Simulation summary

With DFT-r2SCAN, we obtain for tetragonal Ga₂ZnTi (P4/mmm) a Zn quadrupolar coupling magnitude of 12.7 MHz, a highest nuclear quadrupole resonance frequency of zinc of 3.81 MHz, a main component V_zz of the EFG tensor at Ga of 7.57 ×10²¹ V/m², a Ga-site field-gradient asymmetry parameter of 0.36, a Ga quadrupolar coupling magnitude of 31.3 MHz and a highest nuclear quadrupole resonance frequency of gallium of 16.0 MHz. With DFT-r2SCAN, we obtain for tetragonal AgPdTi (I4mm) a Pd quadrupolar coupling magnitude of 95.0 MHz, a highest nuclear quadrupole resonance frequency of palladium of 28.5 MHz, a main component V_zz of the EFG tensor at Ag of -4.59 ×10²¹ V/m² and an Ag-site field-gradient asymmetry parameter of 0.00. Calculations on monoclinic ZnCuF₄ (C2/c) with r²SCAN+U yield a Zn quadrupolar coupling magnitude of 9.95 MHz and a highest nuclear quadrupole resonance frequency of zinc of 2.83 MHz. Calculations on monoclinic Ga₂PdLa₈ (C2/m) with DFT-r2SCAN yield a Ga quadrupolar coupling magnitude of 10.5 MHz and a highest nuclear quadrupole resonance frequency of gallium of 5.87 MHz.